[r2SCAN meta-GGA] polar orthorhombic hafnium oxide in No. 29, substitutional carbon on the oxygen site (C_{O}), charge +2, at a 4-fold site of O, C1 symmetry, local vibrational mode: the 2nd highest of 2, an asymmetric O-C-Hf stretch (remark: its lab check passed, but had no case like this; may lie within the host's longitudinal optical band): ¹²C→¹³C isotope shift of the harmonic frequency for the defect's C atom = -22.7 1/cm, harmonic wavenumber shift Δν for ¹⁸O-for-¹⁶O substitution at one oxygen atom 1.51 Å from the defect's carbon = -6.9 1/cm
[r2SCAN meta-GGA] wurtzite gallium nitride in No. 186, substitutional tin on the gallium site paired with the nitrogen self-interstitial (Sn_{Ga}–N_{i}), charge 0, C1 but nearly Cs symmetry, local vibrational mode: the highest of 4: change in harmonic vibrational frequency on ¹⁵N labelling of the ¹⁴N atom of the defect = -15.7 1/cm, change in harmonic vibrational wavenumber when one ¹⁴N lying 1.57 Å from the defect's nitrogen is replaced by ¹⁵N = -14.3 1/cm